We ran HISS on the Zn_Si–O_i complex in diamond cubic silicon (net spin 0 μB at charge 0 and 1 μB at charge -1, in a metastable form at charge 0) (remark: such values missed their lab check) and found that its Eem^vert (e⁻ capture, initial q = 0) is 0.16 eV, its E_opt (vertical), electron photoionization to the conduction band from charge -1 is 0.95 eV, its photon energy of vertical emission on hole capture at charge -1, if radiative is 0.48 eV and its E_abs for hole photoemission to the valence band from q = 0 (vertical) is 1.27 eV.

When the band of the symmetric N-C stretch of CH3 bonded to N (the lower in wavenumber of 2 such; one mode per cell) at the reacting site after the step SiMe2(NMe2)2 → SiMe2(NMe2)* + NMe2* on α-Al2O3(0001) surface without adsorbates (1.4 nm² cell) is calculated with PBEsol (remark: not checked against measurements; other bonds also changed, which the equation doesn't show; the product may have lower forms), the IR intensity per cell with the field normal to the surface is 24 km/mol.

We ran harmonic transition-state theory on rev-vdW-DF2 on the elementary step MoO2Br2* → MoOBr2* + O* on the Si termination of tetragonal MoSi2(112) at 8.1 nm⁻² Cl precoverage (1.24 nm² cell) (remark: this method missed its lab check on clean surfaces' barriers; the surface itself rearranges; an adsorbed state may be short-lived; the layer has a lower arrangement that the search missed; the layer rearranges into a higher form than its reference, and a lower one may exist; may include a further rebuilding of the surface; may be too fast, as any rise to the separated fragments isn't counted) and found that its log10 of the rate constant of the forward reaction in s⁻¹ at 200 °C is 9.8, its log10 of the rate constant of the forward reaction in s⁻¹ at 300 °C is 10.1 and its log10 of the rate constant of the forward reaction in s⁻¹ at 400 °C is 10.2.

When Ru on the Cu site at the CSL interface between Al-terminated θ-CuAl2(001) and N-terminated TaN(0001) in the WC structure (one solute atom per 1.08 nm², matched at 3:15 surface cells, rotated by 15°, TaN strained by 0.1% and -3.7%) is calculated with PBEsol (remark: not checked against measurements; an idealized interface, with no sites tried inside the TaN), the energy of the solute at its most stable segregation site minus that on a substitutional site in bulk CuAl2 is -0.30 eV.

When the reaction CH3CH2I* → C2H5* + I* on Mo(110) precovered with 4.5 N(CH3)2 per nm² (1.12 nm² cell) is calculated with optB88-vdW//rev-vdW-DF2 (remark: the same calculation in rev-vdW-DF2 missed its lab check on clean surfaces' barriers; the layer rearranges into a higher form than its reference, and a lower one may exist; the barrier may be too low, as DFT didn't follow the whole path; any barrier to entering the layer is left out), the ETS − E(gas-phase reactant) is -0.63 eV.

We ran r2SCAN+rVV10 on rev-vdW-DF2 geometries on an ordered monolayer of the aminosilane C10H17NSi (O-H* + R-SiMe2(NMe2) → O-SiMe2R* + HNMe2, R = phenyl) on hydroxylated wurtzite ZnO(0001), with 5.6 bridging OH per nm² (remark: this kind of calculation missed its lab check; the polar slab has an unscreened field; at one density or more, includes a rearrangement of the surface) and found that its packing density with the lower energy per molecule (2.22 vs. 2.77) is 2.22 molecules/nm².

When an Al atom (bonded to 3 Cl, and to F of the surface) of intact adsorbed AlCl3 on am-HfO2 with a surface F concentration of 6.7 at./nm² (coverage 0.84 per nm²) is calculated with r2SCAN+rVV10 (remark: one small patch, and a learned potential made the glass; the surface is metastable, as it has a lower form), the minimum Al–Cl bond length is 2.08 Å, the maximum Al–Cl bond length is 2.17 Å, the length of the Al-F bond to the substrate is 1.74 Å and the Δz above the uppermost heavy atom of the adsorbate-free surface is -0.5 Å.

We ran rev-vdW-DF2 on the reaction CH3C(CH3)NCHCH* → CH3C(CH3)N* + C2H2* on Al-terminated Ni2Al3(10-11) (remark: not checked against measurements) and found that its ΔE_rxn (species adsorbed separately) is -0.96 eV.

We ran DD-RSH-CAM on Pb_Zn in ordered ZnSe0.25S0.75 [P-43m] (an ordered alloy) and found that its maximum stable charge state is 2 e and its minimum stable charge q_min is 0.00 e.

We ran r2SCAN molecular dynamics on the recoil ejection of CuCl from the surface of Cu(100), with half a layer of Cl in fourfold hollows (c(2×2)) (kick along the outward normal to the group CuCl as a whole with ligands that it shared with its neighbours, which has 8 Cu-Cu, 1 Cu-Cl and 3 Cl-Cu bonds to the surface and whose Cu lies 1.66 Å below the highest atom, 1.01 nm² cell at 0 K, one trajectory after a recoil of 6.222 eV) and found that its peak force opposing CuCl ejection is 2.41 eV/Å, its height gain of the CuCl at peak restoring force is 0.710 Å, its angle of departure from the surface normal as the recoiling CuCl comes clear is 20 °, its surface-parallel component of the CuCl translational energy at escape is 0.03 eV, its ro-vibrational KE of CuCl upon detachment from the surface is 0.43 eV and its lattice kinetic energy as the departing CuCl clears the slab is 1.05 eV.

We ran PBEsol on HSE06 geometries on the Si_La–V_La complex in hexagonal lanthana (charge -1, spin 1/2, about C1 symmetry, nucleus: La with 7 O at 2.37 to 3.04 Å, 3.04 Å from the atom with the most spin) (remark: this charge is never the stable one) and found that its N↑ − N↓ in the atom's Voronoi cell is 0.000 electrons.

When the Na_Mg–Na_Mg complex in magnesia [Fm-3m] (charge -1, spin 1/2, about C2v symmetry, nucleus: Mg with 6 O at 2.07 to 2.19 Å, 2.19 Å from the atom with the most spin, mean of 2 alike) is calculated with DD-PBE0 on HSE06 geometries (remark: HSE06, which gave the structure, may spread the hole too far), the ²⁵Mg nuclear quadrupole coupling constant is 4.76 MHz and the N↑ − N↓ in the atom's Voronoi cell is -0.004 electrons.

We ran optB86b-vdW on r2SCAN geometries on Ti_Rh in rhodium aluminide [Pm-3m] (rich limits set by the pure elements or spontaneous vacancies, ignoring other compounds) (remark: not checked against measurements) and found that its solution energy of Ti under Rh-rich conditions, relative to bulk Ti is 2.13 eV and its solution energy of Ti under Al-rich conditions, relative to bulk Ti is 0.40 eV.

We ran r2SCAN on Zn substituted at the W position in non-crystalline W36Si14N50 (mean over sites) (remark: not checked against measurements; a learned potential made the glass; only 1 site gave a value; sites were chosen for an easy hop of the host's atom) and found that its dopant–vacancy pair binding energy, adjacent W vacancy, positive if attractive is 0.40 eV.

We ran HSE06 on Ag_Ga in ordered Ga0.25Al0.75P [P-43m] (an ordered alloy) and found that its zero-phonon line for electron capture in charge state -1 is 1.09 eV, its lattice reorganization energy λ (e⁻ capture, initial q = -1) is 0.18 eV, its mean energy of the phonons coupled to electron capture by a center of charge -1 is 38 meV, its S (Huang–Rhys, lower bound) for e⁻ capture at q = -1 is 4.8, its classical barrier for nonradiative electron capture in the -1 charge state is 1.13 eV and its peak emission energy Eem for electron capture at charge -1 (if radiative) is 0.91 eV.

We ran r2SCAN + transition-state theory on interstitial hydrogen in amorphous indium aluminum oxide (In:Al = 2:1) (mean over sites) (remark: a learned potential made the glass; not checked against measurements) and found that its order of magnitude (log10) of the per-second rate at which the proton moves to another O by its lowest-barrier hop at 100 °C, charge state +1 is 4.1, its order of magnitude (log10) of the per-second rate at which the proton moves to another O by its lowest-barrier hop at 250 °C, charge state +1 is 6.5 and its order of magnitude (log10) of the per-second rate at which the proton moves to another O by its lowest-barrier hop at 400 °C, charge state +1 is 7.9.